First-principles data

ZnTe in F-43m, (110) surface, 19.5 Å slab, relaxed in the 1×1 cell, cut between atomic planes 2.16 Å apart, with Zn and Te outermost on both sides, for the Te atom 2.38 Å below the outermost atom by r2SCAN → outward displacement from the bulk site -0.02 Å, lateral displacement from the bulk site 0.02 Å, Bader charge -0.58 e, shortest Te-Zn distance 2.584 Å
cubic Co in Fm-3m, [011] step on the (100) surface, vicinal (5 -1 1), 6.1 Å terraces, step height 1 ML, no reconstruction, Co site with CN = 10 for r_cut = 2.94 Å by PBEsol → outward displacement from the bulk site (normal to the vicinal surface) 0.04 Å, mean change in its bond lengths from the bulk -0.3 %, centre of its occupied d states (relative to the Fermi level) -2.16 eV, atomic magnetic moment 1.68 μB
SiC in P63mc, (0001) surface, wurtzite structure, 20.2 Å slab, relaxed in the 1×1 cell, cut between atomic planes 1.90 Å apart, with Si outermost on one side and C on the other, on the side cut with C outermost, for the outermost C atom by r2SCAN (remark: may depend on the slab's thickness) → outward displacement from the bulk site -0.16 Å, lateral displacement from the bulk site 0.00 Å, Bader charge -2.22 e, shortest C-Si distance 1.826 Å, atomic magnetic moment 0.43 μB
tetragonal Bi2O2Se (001) in I4/mmm, anti-ThCr2Si2-type structure, 18.4 Å slab, relaxed in the 1×1 cell, a cut that shares one atomic plane's atoms between the two sides, with O outermost on both sides, for the Bi atom 0.51 Å below the outermost atom by r2SCAN (remark: the clean faces are a reconstruction, which may need heat to form; may depend on the slab's thickness) → outward displacement from the bulk site 0.28 Å, lateral displacement from the bulk site 1.96 Å, Bader charge 1.54 e, shortest Bi-O distance 2.191 Å
NiSi2, open [11-2] step on the (111) surface, fluorite structure, unreconstructed, terraces ending in a complete Si-Ni-Si layer, single-layer step on the vicinal (375) surface with 9.5 Å terraces, third-lowest-energy edge termination in PBEsol at midway chemical potentials, least-coordinated atom Ni with 4 neighbours, 1 Si deficit per step period relative to bulk stoichiometry, averaged over the Si atoms with 7 neighbours within 2.80 Å by PBEsol → outward displacement from the bulk site (normal to the vicinal surface) -0.04 Å, mean change in its bond lengths from the bulk -0.6 %
tetragonal CuAl2 (100) in I4/mcm, C16 structure, 18.0 Å slab, relaxed in the 1×1 cell, a cut that shares one atomic plane's atoms between the two sides, with Al outermost on both sides, on one of the slab's two faces, for the Al atom 1.50 Å below the outermost atom by r2SCAN → outward displacement from the bulk site 0.07 Å, lateral displacement from the bulk site 0.04 Å, Bader charge 1.11 e, shortest Al-Cu distance 2.522 Å
cubic TiN in Fm-3m, open-type step running in the [11-2] direction on the (111) facet with titanium termination, step one layer high on the unreconstructed (7 11 9) vicinal surface (terrace width 13.4 Å), edge termination lowest in PBEsol energy at midway μ, least-coordinated atom Ti, 3-fold, N-rich by 1 atom per period relative to bulk and terrace stoichiometry, 4-fold-coordinated Ti (neighbours within 2.53 Å) by PBEsol → outward displacement from the bulk site (normal to the vicinal surface) -0.05 Å, mean change in its bond lengths from the bulk -2.4 %, centre of its occupied d states (relative to the Fermi level) -2.94 eV